First-principles data

Task: estimate the rev-vdW-DF2 result for CH2NC/Co(0001).
Answer: nearest-neighbour C_ads–Co_surf distance 1.86 Å, nearest-neighbour N_ads–Co_surf distance 1.99 Å, longest carbon-nitrogen bond length in the adsorbate 1.33 Å and C–H bond length in the adsorbate 1.09 Å

Task: estimate the rev-vdW-DF2 result for adsorbed CH3N(C)CHCH2 on Al/Co-terminated CoAl(110).
Answer: nearest-neighbour C_ads–Co_surf distance 1.85 Å, nearest-neighbour C_ads–Al_surf distance 2.43 Å, longest carbon-nitrogen bond length in the adsorbate 1.47 Å and intra-adsorbate C–C bond length 1.34 Å

Task: estimate the rev-vdW-DF2 result for cyclo-C(CH2CH3)CH2CH2CHCH adsorbed on the Co/Si-terminated CoSi2(110) surface.
Answer: nearest-neighbour C_ads–Co_surf distance 2.17 Å, nearest-neighbour C_ads–Si_surf distance 1.94 Å and length of the longest C-C bond within the adsorbed species 1.55 Å

Task: estimate the rev-vdW-DF2 result for SiI3CH2CHCH2 adsorbed on Co/Si-terminated CoSi(100).
Answer: nearest-neighbour C_ads–Co_surf distance 2.03 Å, nearest-neighbour I_ads–Co_surf distance 2.58 Å, length of the longest C-C bond within the adsorbed species 1.53 Å, C–Si bond length in the adsorbate 1.90 Å and longest silicon-iodine bond length in the adsorbate 2.54 Å